Formula, Symmetry, Method, ΔEf [eV atom⁻¹], measured
In1 Rh1 Zr1, "Pnma, No. 62", DFT-r2SCAN, -0.7, -
Cd2 Li1 Yb3, "P-3m1, No. 164", DFT-r2SCAN, -0.3, -
Cs3AgPb2Br9, P-3m1, r2SCAN+rVV10, -1.3, -
Ag3 Sc2 Se6 Sn1, "C2/m, No. 12", DFT-r2SCAN, -0.9, -
LiP, P212121, DFT-r2SCAN, -0.6, -
F6 Pt1 Ti1, "C2/m, No. 12", r2SCAN+rVV10, -2.6, -
As1 Hf1 Ni5, "P4/mmm, No. 123", DFT-r2SCAN, -0.4, -
Al6 Zn7, "R-3m, No. 166", DFT-r2SCAN, 0.1, -
SnV4Se8, C2/m, DFT-r2SCAN, -0.8, -
Pt2 Ru1 Sn4, "R-3m, No. 166", DFT-r2SCAN, -0.3, -
Nb1 P2 Ti1, "P-3m1, No. 164", DFT-r2SCAN, -1.1, -
Br2 La2 P1, "P-3m1, No. 164", r2SCAN+rVV10, -2.1, -
Co2 Ni1 Pt3, "Cmmm, No. 65", DFT-r2SCAN, -0.1, -
O4 Rb4 Si1, "C2/c, No. 15", DFT-r2SCAN, -2.1, -
Cu5 Fe1 Ga2, "P4/mmm, No. 123", DFT-r2SCAN, 0.0, -
Cd2 P1 Sb3 Sn2, "C2, No. 5", r2SCAN+rVV10, -0.1, -
Ag3 Na2 O6 Os1, "C2/m, No. 12", DFT-r2SCAN, -1.0, -
CH10Cl3MnNO2, P21/c, r2SCAN+U+rVV10, -0.9, -
C14H14N2Na2O5, Pc, r2SCAN+rVV10, -0.5, -
C18H17ClO2S, P-1, r2SCAN+rVV10, -0.1, -
Co1 In1 Zn1 Zr1, "F-43m, No. 216", DFT-r2SCAN, -0.2, -
LiMo3O8, C2/m, r2SCAN+U, -2.0, -
C₁₅H₁₈BrNO₄S, "P2₁, No. 4", r2SCAN+rVV10, -0.3, -
B1 Ni2, "C2/m, No. 12", DFT-r2SCAN, -0.2, "B1 Ni2 (tetragonal, I4/mcm): formation enthalpy = -63.8 kJ/mol (298 K)"